{"formula": "rhombohedral IrMg3O6", "sg": "R-3", "case": "temp. 300 K", "xc": "r²SCAN", "upper cut-off frequency enclosing 50% of the integrated spectral thermal conductivity κ(ω) [cm^-1]": 68, "upper cut-off frequency enclosing 90% of the integrated spectral thermal conductivity κ(ω) [cm^-1]": 184}
{"formula": "orthorhombic RuSiY", "sg": "Pnma", "xc": "r²SCAN", "Y RMS displacement per axis at 298 K [Å]": 0.075, "Ru RMS displacement per axis at 298 K [Å]": 0.069, "Si RMS displacement per axis at 298 K [Å]": 0.075}
{"formula": "cubic holmium hydride oxide (HoHO)", "sg": "F-43m", "case": "temp. 300 K", "xc": "r²SCAN", "κL [W/mK]": 36, "lattice thermal conductivity κ_pure of isotopically pure material [W/mK]": 36, "phonon thermal conductivity κph in grains of size 100 nm [W/mK]": 17, "thermal diffusivity due to phonons [mm²/s]": 17, "ρc_v [MJ/(m³ K)]": 2.13, "anharmonic phonon line width in % of frequency (heat-capacity-weighted average)": 0.91}
{"formula": "cubic thorium dioxide", "expt.": "band gap = 5.75 eV", "xc": "r²SCAN", "theoretical band gap [eV]": 4.91}
{"formula": "monoclinic Ba2GeSe2Te2", "sg": "P21/m", "xc": "r²SCAN+rVV10", "rms displacement of Ba along the a axis at 298 K [Å]": 0.136, "root mean square displacement (RMSD) of Ba along the crystallographic b axis at 298 K [Å]": 0.131, "root-mean-square displacement of barium along the c axis at 298 K [Å]": 0.111, "rms displacement of Ge along the a axis at 298 K [Å]": 0.111, "root mean square displacement (RMSD) of Ge along the crystallographic b axis at 298 K [Å]": 0.110, "root-mean-square displacement of germanium along the c axis at 298 K [Å]": 0.114}
{"formula": "K5ThF9", "sg": "Cmc21", "xc": "r²SCAN", "highest electromechanical coupling k² in the thickness-shear mode [%]": 0.8, "maximum effective transverse piezoelectric coefficient e31,f [C m⁻²]": 0.20, "highest figure of merit for piezoelectric energy harvesting [GPa]": 0.37}
{"formula": "α-gallium phosphate", "xc": "r²SCAN", "remark": "signs depend on the cell's orientation", "e11 coefficient [C m⁻²]": 0.22, "e14 coefficient [C m⁻²]": 0.11}
{"formula": "double perovskite Ca2FeO6Ta", "xc": "r²SCAN+U", "Ca RMS displacement per axis at 0 K [Å]": 0.048, "Fe RMS displacement per axis at 0 K [Å]": 0.038, "Ta RMS displacement per axis at 0 K [Å]": 0.027, "O RMS displacement per axis at 0 K [Å]": 0.056}
{"formula": "YCo2B2", "sg": "I4/mmm", "xc": "r²SCAN", "EPC constant λ": 0.23, "share of the total EPC constant due to the three lowest-frequency phonon branches [%]": 28, "critical temperature for superconductivity [K]": 0.00, "anisotropic Tc [K]": 0.00, "electronic specific heat coefficient γ including electron-phonon enhancement [mJ/(K² mol of formula units)]": 4.2, "total DOS at the Fermi level (both spins) [per eV per atom]": 0.29}
{"formula": "CaRuO4", "sg": "Pbcn", "case": "at 300 K", "xc": "r²SCAN", "κL [W/mK]": 2.5, "lattice thermal conductivity κ_pure of isotopically pure material [W/mK]": 2.5, "phonon thermal conductivity κph in grains of size 100 nm [W/mK]": 2.2, "thermal diffusivity due to phonons [mm²/s]": 1.0, "ρc_v [MJ/(m³ K)]": 2.41, "anharmonic phonon line width in % of frequency (heat-capacity-weighted average)": 3.5}
{"formula": "monoclinic ordered RuAs0.5P1.5", "sg": "Pm", "xc": "r²SCAN", "theoretical band gap [eV]": 0.45}
{"formula": "rhombohedral nickel hexafluorosilicate (NiSiF6)", "sg": "R-3", "xc": "r²SCAN+U", "remark": "without LO-TO splitting", "top zone-centre optical mode [cm^-1]": 711}